Calculated properties

formula	space group	theory	calculated band gap [eV]
Cd3Sn3Se5Te	C2/m	DFT-HSE06	0.0